Simulation summary

We ran r2SCAN+rVV10 on the reaction Ru(tmm)(CO)3 → C7H5O3Ru* + H* (by C-H scission; Ru(tmm)(CO)3 = tricarbonyl(trimethylenemethane)ruthenium) at a full inhibitor layer of acetylacetone (enol) (bound by Hacac → C5H7O2* + ½ H2; 2.5 per nm²), less one molecule per cell, on Ru (0001), bare (1.57 nm² of surface per supercell) and found that its net Bader charge of the reacting Ru atom at the TS is 0.12 e, its net Bader charge of the reacting C atom at the TS is -0.37 e and its net Bader charge of the reacting H atom at the TS is -0.03 e.